DFT results

U2Ru2Sn [P4/mbm], Pb substituting for Sn, 1 in 6 | DFT-PBEsol | substitution energy 0.8 eV
Co3GaAl2 [No. 123], substitutional lead impurity at the gallium site, 1 of 4 replaced | r²SCAN+rVV10 (remark: doubtful: it includes the strain energy of another functional's geometry) | substitution energy 2.9 eV
HfW2MoSi8 [No. 69], substitutional germanium impurity at the silicon site (next to 1 Mo, 5 Si and 4 W), 1 of 16 replaced | PET-OMAD-S (machine-learned potential) | substitution energy 0.6 eV
Fe3Ge [No. 225], substitutional cobalt impurity at the germanium site, 1 of 8 replaced | r²SCAN+rVV10 | substitution energy -0.4 eV